Calculated properties

orthorhombic gallium vanadium oxide (GaVO₄) in Pnc2, no. 30
functional: DD-r2SCANH
computed VBM–CBM gap: 3.4 eV

triclinic C₃₂H₂₆N₂O₄ in P1̄, no. 2
functional: rVV10
computed VBM–CBM gap: 0.8 eV